First-principles data

The complex formed by tungsten replacing hafnium and aluminum replacing zirconium in hafnium zirconate in No. 7 (polar orthorhombic phase, Hf and Zr in alternate (001) planes, charge 0, spin 1/2, about C1 symmetry, nucleus: Al with 5 O at 1.81 to 2.06 Å, part of the defect, 3.86 Å from the atom with the most spin) was studied in hybrid DFT (HSE06) (remark: the isotropic part lacks core polarization), where its ²⁷Al principal hyperfine constant A$_{ii}$ (smallest in magnitude) equals -0.13 MHz, its intermediate-magnitude principal component of A(²⁷Al) equals -0.16 MHz and its principal ²⁷Al hyperfine coupling of largest magnitude equals 0.89 MHz. Within B3LYP-D4/C-PCM, the HO$_{2}$⁻-mediated oxidation of the Si-C linkage of Si(OSiH$_{3}$)$_{2}$(OH)-CH$_{3}$ (cluster model of low-k OSG) in water (stepwise oxidative pathway, 1 M etchant, 3 added explicit waters) (remark: this method missed its lab check) is found to have a Gibbs energy change at 25 °C on going from the structure at the foot of the ωB97M-V barrier to the one at its top of 120.6 kJ/mol. Within r²SCAN on PBEsol geometries, Ta randomly substituted for Ti in titanium(III) nitride in No. 225 (2.9 defects per 100 lattice sites, i.e. 6% of the Ti sublattice) is found to have a DOS at E$_{F}$ of 0.39 states/(eV atom). Within HSE06 on r²SCAN geometries, interstitial Ag in a-SiN:H with 20 at.% H (q = +2, midgap Fermi level, mean over the most stable site in each supercell) (remark: not checked against measurements; the glass is a bond-switching model; charge or spin leaves the guest in some cells; the glass settled further in some cells; the guest binds to a flaw of the glass in some cells) is found to have a solution energy with a gas-phase Ag atom as reference of 1.64 eV. Within PBEsol on r²SCAN geometries, an interstitial W atom in hydrogenated amorphous carbon (a-C:H) containing 36 at.% H (q = +2, midgap Fermi level, mean over the most stable site in each supercell) (remark: not checked against measurements; the glass is a bond-switching model; an electronic state is unsure; the glass settled further in some cells) is found to have an E$_{sol}$ (ref. bulk W) of 6.23 eV and a solution energy with a gas-phase W atom as reference of -2.92 eV. Within r²SCAN+rVV10, Si(100)-(2×1):Br (one Br on each dimer atom) with 5.1 Br per nm² replaced by F (1.18 nm² supercell) is found to have a mean QTAIM (Bader) atomic charge of added F bonded to 1 Si of -0.87 e and a d_F-Si (avg.), added F bound to 1 Si of 1.601 angstrom. Within DFT (r2SCAN), Ge on Si's site next to a vacancy of N in β-Si3N4 in P63/m (charge +3, on the N site with 3 Si at 1.73 Å) (remark: such values missed their lab check) is found to have a defect-induced change in the 1s binding energy of one nitrogen atom 2.0 Å from the center of the defect (initial-state model, relative to the perfect crystal) of 2.49 eV, a N 1s binding-energy shift from the defect-free crystal in the initial-state approximation (average of 2 atoms 2.1 Å from the defect center) of 2.20 eV, a nitrogen 1s initial-state chemical shift in binding energy, referenced to the perfect lattice and averaged over the 2 atoms in the lower-valued of 2 distinct sets lying 3.0 Å from the centre of the defect of 1.66 eV, an initial-state N 1s core-level binding energy shift relative to the pristine crystal for an atom 3.0 Å from the defect center (higher value of 2 inequivalent site types at that distance) of 2.29 eV, a defect-induced change in the 1s binding energy of one nitrogen atom 3.4 Å from the center of the defect (initial-state model, relative to the perfect crystal) of 1.99 eV and a defect-induced change in the 1s binding energy of one nitrogen atom 3.7 Å from the center of the defect (initial-state model, relative to the perfect crystal) of 1.66 eV. one F atom replacing one O atom in amorphous In-Zn oxide (In:Zn atomic ratio 1:5) (on a host O site, original nearest neighbours Zn (1.98 Å), Zn (2.01 Å), In (2.16 Å) and In (2.23 Å)) was studied in HISS (remark: a learned potential made the glass; not checked against measurements; one site in one model), where its Fermi level, counted upwards from the conduction band minimum, at which the ion takes two electrons and parts into a neutral O vacancy and a distant ion (charge +1) equals 0.24 eV. Within r²SCAN+rVV10//rev-vdW-DF2, (CH$_{3}$)$_{3}$CNH$_{2}$* → CH$_{3}$C(CH$_{2}$)(CH$_{3}$)NH$_{2}$* + H* on Rh(111) already carrying 6.0 × 10¹⁴ Cl adatoms/cm² (supercell area of 1.01 nm²) (remark: the same calculation in rev-vdW-DF2 missed its lab check on clean surfaces' barriers; the barrier may be too high, as the path starts above the reactants' lowest state; the slab's lower magnetic state isn't used) is found to have an E$_{TS}$ − E$_{IS}$, with the adsorbed reactant as initial state of 0.82 eV and a transition-state energy relative to that on the clean surface, both referenced to the gas phase of 0.42 eV. the reaction Ni(tmeda)(CH3)Cl* → Ni(tmeda)Cl* + CH3* on Al-terminated Ni2Al3(10-11) (tmeda: tetramethylethylenediamine) was studied in harmonic transition-state theory on optB88-vdW//rev-vdW-DF2 (remark: the same calculation in rev-vdW-DF2 missed its lab check on barriers; a bond is so stretched that an adsorbate may be little more than its pieces), where its 200 °C forward rate constant, log10(k/s⁻¹) equals 9.7, its 300 °C forward rate constant, log10(k/s⁻¹) equals 10.3 and its 400 °C forward rate constant, log10(k/s⁻¹) equals 10.7. H$_{3}$O⁺-assisted cleavage of the Zr–O bond by HF in water for the Zr(OH)$_{3}$-OZr(OH)$_{3}$ cluster model of ZrO$_{2}$ (route starting with metal binding of the new group, in 1 M pre-associated etchant with 3 extra explicit solvent waters) was studied in LC-ωPBE-D3(BJ)/SMD//B3LYP-D4 (remark: this method missed its lab check; includes the metal's uptake of water; the metal may hold too few waters; forms with a further bridge, which can be much lower, were left out), where its product-complex free energy at 25 °C, referenced to the free reactants equals -159.6 kJ/mol. Within PBEsol ΔSCF on r²SCAN+rVV10 geometries, a C atom (bonded to 2 H, C and S; one of 2 alike) of intact adsorbed Et2S on clean Cu(111) surface (adsorbed at a surface density of 1.14 × 10¹⁴ per cm²) (remark: its lab check passed, but had no case like this) is found to have a C 1s binding energy (referenced to the Fermi level, calibrated to one measured line) of 285.38 eV.